DD-PBE0 predicts that one N atom replacing one O atom in amorphous In-Ga-Zn oxide (In:Ga:Zn atomic ratio 1:2:1) (O site, d(O–Ga) = 1.84, 1.87 Å and d(O–Zn) = 2.33 Å in the pristine structure, EF = E_CBM, chemical potentials from ½N2 and ½O2) (remark: a learned potential made the glass; not checked against measurements, and a related check on crystals missed; a single hole may be bound too weakly; one site in one model) has an E_f (q = 0) of 4.44 eV.
ωB97M-V/C-PCM//B3LYP-D4 gives the Si-O bond-breaking step in wet etching of Ga silicate by aqueous OH⁻ (cluster model Si(OH)3-OGa(OH)2(H2O)) (extra explicit waters: 3, etchant: 1 M, mechanism: associative) (remark: this method missed its lab check; the change with temperature is unreliable; the metal has fewer neighbors than in many solids, so may react far more easily than its film; the metal may hold too few waters; forms with a further bridge, which can be much lower, were left out) a log10 of the Eyring rate constant per bond (s⁻¹) at 80 °C and 1 M etchant of -3.3.
optB88-vdW//rev-vdW-DF2 predicts that CH3CH2CH2CH adsorbed on the W (110) facet (remark: the same calculation in rev-vdW-DF2 missed its lab check) has a ΔE_form (ref. CH4(g) and H2(g)) of 1.70 eV.
scalar-relativistic MP2 predicts that an isolated pair of neutral Ca and Cu atoms (lowest electronic state found, head-on collision, by centre-of-mass energy) (remark: not checked against measurements) has a minimum approach distance at an energy of 1000 eV of 0.512 Å and a minimum approach distance at an energy of 3000 eV of 0.3438 Å.
harmonic transition-state theory on RPBE//rev-vdW-DF2 gives the elementary step CHCHCHCCCO* + * → CHCHCHCC* + CO* on Ru(10-11) a log10 k_fwd (s⁻¹) at 200 °C of 10.9, a log10 k_fwd (s⁻¹) at 300 °C of 11.2, a log10 k_fwd (s⁻¹) at 400 °C of 11.5 and a lg(k_rev/s⁻¹) at 300 °C, site-normalised, unit coverages of 2.0.
r2SCAN predicts that an In atom (bonded to 5 O; to 6 O without the defect; 3.42 Å from the defect) at interstitial H (charge -1; as a hydroxyl; nearest metals In at 2.6 Å, Ga at 2.7 Å, In at 2.8 Å, In at 2.9 Å and In at 2.9 Å) in amorphous In-Ga-Zn-O (In:Ga:Zn = 2:2:1) (remark: such values missed their lab check, which had only other elements; a learned potential made the glass; the structure isn't a minimum in HSE06; metals trap two of the electrons, and in HSE06 such forms are almost never as stable as charge +1; includes a lasting rearrangement of the glass) has a ¹¹⁵In quadrupole coupling C_Q (eQV_zz/h) of -267 MHz and a ηQ of 0.71.
r2SCAN+rVV10 predicts that In(NMe2)3 adsorbed on fluorinated bixbyite In2O3(111), with 10.1 F per nm² (not dissociated, surface concentration 0.56E14 cm-2) (remark: the gap nearly closes, so it's sensitive to the cell and method; one of several forms of this termination; a bond of the surface opens) has an E_def(surface) of 2.21 eV, a deformation energy of the adsorbate of 1.05 eV, an interaction energy of the deformed adsorbate and surface of -7.20 eV and a nonlocal dispersion contribution to the adsorption energy of -0.86 eV.
HSE06-D3(BJ)//r2SCAN+rVV10 gives the reaction [C4H11N]* + MoCl5 → [C4H11N]·MoCl5 at a full inhibitor layer of butylamine (bound by BuNH2 → C4H11N*; 1.7 per nm²), less one molecule per cell, on amorphous Si3N4 with 4.3×10¹⁴ cm⁻² NH2 and 4.3×10¹⁴ cm⁻² NH (supercell area of 1.16 nm²) (remark: not checked against measurements; its edge-sharing tetrahedra may be unusually reactive; its electronic state is in doubt; one patch of a glass that a learned potential made; the slab has a lower form) a transition-state energy referenced to the reactants at infinite separation of 0.53 eV and a reaction barrier from the adsorbed state of 2.42 eV.